First-principles data

Compound	Symmetry	System	Theory	Aluminum-27 nuclear quadrupole coupling eQV_zz/h [MHz]	Voronoi spin population of the atom [electrons]
α-Al2O3	R-3c	Hf on Al's site next to a vacancy of O, charge 0, spin 1/2, about C1 symmetry, nucleus: Al with 5 O at 1.81 to 2.02 Å, 2.69 Å from the atom with the most spin	r²SCAN on HSE06 geometries	-7.66	0.151
wurtzite aluminum nitride	-	Pd incorporated on the Al sublattice, charge 0, spin 3/2, about C3v symmetry, nucleus: Al with 4 N at 1.86 to 1.90 Å, 3.14 Å from the atom with the most spin, mean of 6 alike	DD-PBE0 on HSE06 geometries	-2.19	0.009